{"formula": "ordered In0.25Al0.75P", "sg": "No. 215", "case": "point defect Si_P, an ordered alloy", "xc": "r²SCAN", "QTAIM charge of the Si atom with the defect in the 0 charge state [e]": -1.72, "QTAIM charge of the Si atom with the defect in the -1 charge state [e]": -1.90}
{"formula": "HfZrO4", "sg": "P-1", "case": "Si on O's site, an ordered alloy, on the 2i site with 1 Hf + 2 Zr + 1 O neighbours at a mean 2.20 Å", "xc": "r²SCAN", "remark": "this charge state isn't settled", "QTAIM charge of the Si atom with the defect in the -4 charge state [e]": -1.44}